With r2SCAN-D4//ωB97X-D3(BJ), we obtain for the gas-phase SiH<sub>2</sub>I<sub>2</sub> + AlH<sub>3</sub> ligand-exchange product complex before dissociation into SiH<sub>3</sub>I and AlH<sub>2</sub>I (singlet state) (remark: not checked against measurements) an enthalpy at 298 K relative to the separated reactants of -111.9 kJ/mol.
With ωB97M-V//r2SCAN+rVV10, we obtain for the reaction Ru(tmm)(CO)3 → Ru(tmm)(CO)2* + CO (Ru(tmm)(CO)3 = tricarbonyl(trimethylenemethane)ruthenium) on amorphous Al2O3 with 7.2 F per nm² (1.11 nm² cell) (remark: r2SCAN+rVV10 missed its lab check on barriers; one patch of a glass that a learned potential made; the slab has a lower form) an activation barrier (from the adsorbed state) of 1.55 eV and a transition-state energy (relative to the separated reactants) of 0.50 eV.
With RPBE//rev-vdW-DF2, we obtain for cyclo[CCH(O)CH<sub>2</sub>CH<sub>2</sub>CCHCH<sub>2</sub>CH<sub>2</sub>]_ad + O_ad → cyclo[CCH(O)CH<sub>2</sub>CH<sub>2</sub>CCHCH<sub>2</sub>CH]_ad + OH_ad on the (0001) surface of Ru (remark: not checked against measurements) a reaction energy (each species adsorbed separately) of 0.44 eV.
Calculations on B on Hf's site in monoclinic HfO2 (P21/c) (charge -1, B relaxed off the site, like an interstitial beside a vacancy, no free-carrier scattering, 1e20 defects/cm³) with HSE06 (partly with r2SCAN force constants) + T-matrix and Boltzmann transport (remark: the same calculation in r2SCAN missed its lab check on dopants that give free carriers; the defect's scattering is probably a little low; the host's anharmonic force constants fit less well than usual) yield a mean phonon-defect scattering rate from the force-constant change alone (1.5 THz) of 14 ns⁻¹, a mean phonon-defect scattering rate from the force-constant change alone (2 THz) of 59 ns⁻¹, a mean phonon-defect scattering rate from the force-constant change alone (3 THz) of 100 ns⁻¹, a mean phonon-defect scattering rate from the force-constant change alone (4 THz) of 94 ns⁻¹, a mean phonon-defect scattering rate from the force-constant change alone (6 THz) of 120 ns⁻¹ and a mean phonon-defect scattering rate from the force-constant change alone (8 THz) of 120 ns⁻¹.
Calculations on a pair of neutral F and Co atoms in vacuum (lowest electronic state found, relative to the separated-atom limit) with scalar-relativistic PBE0 (remark: not checked against measurements) yield an interaction energy (0.9 Å apart) of 48.80 eV, an interaction energy (1 Å apart) of 27.50 eV, an interaction energy (1.1 Å apart) of 14.11 eV, an interaction energy (1.2 Å apart) of 5.954 eV, an interaction energy (1.3 Å apart) of 1.150 eV and an interaction energy (1.4 Å apart) of -1.581 eV.
Calculations on tris(tert-butoxy)(hydroxy)silane adsorbed on methyl-terminated amorphous SiO<sub>2</sub> with residual OH (2.8 Si-CH<sub>3</sub> and 1.4 OH per nm²), a model of SiOCH (1.45 nm² surface unit cell) with ωB97M-V//r2SCAN+rVV10 (remark: not checked against measurements; one patch of a glass that a learned potential made; the slab may have a lower form) yield a molecular adsorption energy (negative if bound) of -1.14 eV.
Calculations on a shorted SrNbO<sub>3</sub>(001)/PbTiO<sub>3</sub>(001)/SrNbO<sub>3</sub>(001) MFM stack (tetragonal P4mm ferroelectric, SrO electrode termination) (17 cation planes thick, ending in TiO2, cubic perovskite SrNbO3 strained to fit the film, abrupt single-domain model, planes counted from the interface that the polarization points away from) with r2SCAN+rVV10 (remark: not checked against measurements) yield a mean cation Bader charge in cation plane 13 of 2.26 e, a mean cation Bader charge in cation plane 14 of 1.42 e, a mean cation Bader charge in cation plane 15 of 2.24 e, a mean cation Bader charge in cation plane 16 of 1.42 e and a mean cation Bader charge in cation plane 17 of 2.22 e.
Calculations on a Zn atom (bonded to 5 O; 2.93 Å from the defect) at interstitial H (charge -1; as H on metal; nearest metals Ga at 1.6 Å, In at 2.9 Å, Zn at 2.9 Å, In at 3.1 Å and Zn at 3.1 Å) in reduced-density amorphous InGaZnO<sub>4</sub> (ρ = 4.75 g cm⁻³) with LAK on r2SCAN geometries (remark: such values missed their lab check; a learned potential made the glass; the structure isn't a minimum in HSE06; usually not the lowest form at this charge; includes a lasting rearrangement of the glass) yield a quadrupole coupling C_Q of ⁶⁷Zn of 17.4 MHz.